Simulation summary

We ran r²SCAN with HSE06 band edges on magnesium on the indium site in Sc₄In₂O₉ [P-3c1, #165] (remark: further charges may be stable) and found that its transition level ε(−/0) measured from the VBM is 0.96 eV and its transition level ε(−/0) measured down from the CBM is 4.47 eV.
When aluminum on the zinc site in SrCaZnP₂ [Cmc2₁, #36] is calculated with hybrid DFT (HSE06), the transition level ε(0/+) measured from the VBM is 0.97 eV and the transition level ε(0/+) measured down from the CBM is 0.03 eV.